Computed values

| Formula | Space group | Method | Remark | Highest zone-center phonon [cm-1] |
|---|---|---|---|---|
| tetragonal HfSiC₂ | P4̄m2 | DFT (LDA) | without LO-TO splitting | 759 |